DFT results

Mo5 Nb1 Ti2 [I4/mmm] by r2SCAN+SOC → electronic density of states near the Fermi level (within about 0.4 eV) 0.987 states/eV per atom
RbTlS5 [Cm], neutral S vacancy (site 1 of 3), 28-atom cell, from the pure elements by r2SCAN+D3(BJ)-ATM → formation enthalpy 0.46 eV
(001) Ir1 Sb1 Te1 surface [P213], thickness t = 9.6 Å by vdW-DF-cx (remark: doubtful: the gap is so narrow that the bands may be crossed or inverted) → computed minimum vertical band gap 0.354 eV
Ca2 N1 Sb1 Zn1 [P4/mmm], neutral zinc antisite on the calcium site, 30-atom supercell by PBEsol → electronic density of states near the Fermi level (within about 0.4 eV) 0.130 states/eV per atom
La2 Li1 O6 Ta1 [R-3] by PBEsol (remark: without LO-TO splitting) → highest-frequency Γ mode without LO–TO splitting 748 cm-1
Zr4Ir4Si3Ge [Pm] by r²SCAN → atomic volume 16.2 Å³ per atom
(101) Au1 Ba1 Mg1 surface [P4/nmm], thickness t = 4.0 Å by r²SCAN → avg. NN distance r_NN 2.821 angstrom, distance between the top and bottom atomic planes of the slab 3.086 angstrom, minimum atomic pair distance r_min 2.652 angstrom
(10-10) B3 Os2 surface [P63/mmc], thickness t = 10.1 Å by PBEsol → electronic density of states near the Fermi level (within about 0.2 eV) 0.268 states/eV per atom
(100) mixed-valence perovskite CsAuBr3 surface, thickness t = 11.5 Å by WC → computed E_g 0.80 eV; vs lab value: bulk CsAuBr3 (distorted perovskite, I4/mmm): optical gap = 1.6 eV (optical reflectivity)
(110) Al2 In1 Ir3 surface [P4/mmm], thickness t = 6.3 Å by WC (remark: doubtful: it includes the strain energy of another functional's geometry) → surface energy 2.06 J/m2
Mn2Fe2PdNi3 [P4/mmm], (110) surface, 3.7 Å film by PBEsol → net magnetization 2.01 μ_B/atom
La3Pt4ZnCd3 [Cm] by PBEsol → formation enthalpy -0.75 eV atom⁻¹
Al3 Ga1 P3 Sb1 [Amm2] by vdW-DF3-opt1 → atomic volume 22.4 Å³ per atom
Mg1 Ti2 Zr3 [P4/mmm] by r²SCAN → electronic density of states near the Fermi level (within about 0.2 eV) 1.008 states/eV per atom
MnTe [I-4m2], Sb substituting for Te, 1 in 16 by r²SCAN (remark: doubtful) → largest local spin magnetic moment μ_spin 4.346 μB
YAgS2 [P-421m], (001) surface, 8.2 Å film by r2SCAN+SOC → conduction band minimum below the vacuum level 3.28 eV
NbMoSn2S8 [Pmm2] by r2SCAN+rVV10 → electronic density of states near the Fermi level (within about 0.4 eV) 0.381 states/eV per atom
MnCo3B2 [Fmm2], (110) surface, 5.4 Å film by HSE06 → net magnetization 1.51 μ_B/atom
Mo1 Nb1 [Pm-3m] by LDA → electronic density of states near the Fermi level (within about 0.2 eV) 0.575 states/eV per atom, average electron speed at the Fermi level 8.577 10⁵ m/s
α-tellurium dioxide [P41212], molybdenum substituting for tellurium, 25% Mo substitution by PBEsol (remark: doubtful: differences from other cells or methods may come from unequal k-meshes, smearings or other settings) → largest local spin magnetic moment μ_spin 1.070 μB
BaMg2Au2 [I4/mmm], Li substituting for Au, 1 in 10 by r²SCAN → electronic density of states near the Fermi level (within about 0.4 eV) 0.494 states/eV per atom
(110) Au4 Ca5 Ge1 surface [P4/mmm], thickness t = 5.0 Å by r²SCAN → surface energy 0.67 J/m2
Pt5 Sn2 [P4/mmm], palladium substituting for platinum (12-fold site), 1/20 substitution by GAM → electronic density of states near the Fermi level (within about 0.4 eV) 0.289 states/eV per atom
WGe2 [I4/mmm], Mg substituting for Ge, 1 in 18 by PBEsol → electronic density of states near the Fermi level (within about 0.4 eV) 0.302 states/eV per atom